Task: estimate the PET-OMAD-S (machine-learned potential) result for the potassium sodium cadmium telluride KNaCdTe₂ [I-4m2].
Answer: enthalpy of formation -0.74 eV per atom

Q: What does PBEsol give for As3 Ga4 In1 P2 [I-4m2]?
A: The enthalpy of formation is -0.30 eV per atom.

Q: What does PET-OMAD-S (machine-learned potential) give for intermetallic MoPt₂ [I4/mmm]?
A: The enthalpy of formation is -0.23 eV per atom.

Q: What does PET-MAD-S 1.6 (machine-learned potential) give for ZrCu2Sn [Fm-3m]?
A: The enthalpy of formation is -0.20 eV per atom.

Q: What does r2SCAN give for the magnesium zinc oxide Mg₃ZnO₄ [R-3m]?
A: The enthalpy of formation is -2.67 eV per atom.

Task: estimate the r2SCAN result for As1 In5 P4 [R3m].
Answer: enthalpy of formation -0.38 eV per atom

Q: What does r2SCAN+rVV10 give for intermetallic TaNiCo₄ [F-43m]?
A: The enthalpy of formation is -0.05 eV per atom.

Q: What does HSE06 give for MgSO₄ (magnesium sulfate) [I-4]?
A: The enthalpy of formation is -2.10 eV per atom.
Measurements on MgSO4 (orthorhombic) find a formation enthalpy of -1284.9 kJ/mol, or -2.2195 eV/atom (298 K).

Task: estimate the MACE-MPA-0 (machine-learned potential) result for the potassium lithium iodide K₃Li₂I₅ [Imm2].
Answer: enthalpy of formation -1.48 eV per atom

Task: estimate the RPA@r2SCAN result for the potassium sodium hydride KNa₂H₃ [Immm].
Answer: enthalpy of formation -0.29 eV per atom

Q: What does HSE06 give for intermetallic SrNiGa₃ [I4mm]?
A: The enthalpy of formation is -0.44 eV per atom.

Q: What does r2SCAN-L give for As1 Na2 Se4 Tl1 [I-42m]?
A: The enthalpy of formation is -0.64 eV per atom.

Q: What does PBEsol give for intermetallic LaSc₂Cu [P4mm]?
A: The enthalpy of formation is -0.02 eV per atom.

Task: estimate the MACE-MPA-0 (machine-learned potential) result for the zirconium antimonide Zr₃Sb₂ [R-3m].
Answer: enthalpy of formation -0.47 eV per atom

Task: estimate the PBEsol result for BaS₂ (barium disulfide) [Immm].
Answer: enthalpy of formation -1.46 eV per atom

Q: What does PET-MAD-S 1.6 (machine-learned potential) give for Br1 Cl1 F4 Hf1 K2 [Cm]?
A: The enthalpy of formation is -3.18 eV per atom.

Q: What does r2SCAN give for the yttrium ruthenium gallium silicide YRu₂GaSi [I4mm]?
A: The enthalpy of formation is -0.73 eV per atom.

Task: estimate the PET-MAD-S 1.6+D3(BJ) (machine-learned potential) result for the potassium gallium hydride K₂GaH₅ [P4/mmm].
Answer: enthalpy of formation -0.16 eV per atom

Q: What does r2SCAN+SOC give for Al5 As2 Sb3 [R3m]?
A: The enthalpy of formation is -0.37 eV per atom.

Q: What does r2SCAN give for the rubidium cesium hydride Rb₄CsH₅ [R-3m]?
A: The enthalpy of formation is -0.26 eV per atom.

Task: estimate the PBEsol result for the calcium rhodium silicide CaRhSi₃ [I4mm].
Answer: enthalpy of formation -0.69 eV per atom

Task: estimate the LDA result for Ga2 Se1 Te1 [R3m].
Answer: enthalpy of formation -0.40 eV per atom

Q: What does SOGGA give for HgP2 [P-3m1] (remark: doubtful: it includes the strain energy of another functional's geometry)?
A: The enthalpy of formation is 0.07 eV per atom.

Q: What does PBEsol give for the lithium silver silicide LiAg₂Si [Fm-3m]?
A: The enthalpy of formation is -0.16 eV per atom.

Q: What does HSE06 give for the yttrium copper phosphide YCu₃P [P4mm] (remark: doubtful: it includes the strain energy of another functional's geometry)?
A: The enthalpy of formation is -0.57 eV per atom.

Task: estimate the PET-OMat-S+D3(BJ) (machine-learned potential) result for the cesium rubidium lithium iodide CsRbLi₃I₅ [Cm].
Answer: enthalpy of formation -1.59 eV per atom

Q: What does MS0 give for TaMn4Rh [F-43m]?
A: The enthalpy of formation is 0.00 eV per atom.

Task: estimate the r2SCAN-L result for the rubidium potassium gold antimonide RbKAuSb [Ama2] (remark: doubtful: it includes the strain energy of another functional's geometry).
Answer: enthalpy of formation -0.59 eV per atom

Task: estimate the LAK result for InGa4Sb3Te3 [Pmm2] (remark: doubtful: it includes the strain energy of another functional's geometry).
Answer: enthalpy of formation -0.32 eV per atom

Task: estimate the HSE06 result for Cd5 S1 Te4 [I-4].
Answer: enthalpy of formation -0.62 eV per atom

Q: What does PET-MAD-S 1.6 (machine-learned potential) give for the niobium molybdenum ruthenium nitride NbMo₂RuN₄ [P3m1]?
A: The enthalpy of formation is -0.47 eV per atom.

Q: What does r2SCAN give for intermetallic WNi₃Ga₂ [P4/mmm]?
A: The enthalpy of formation is -0.20 eV per atom.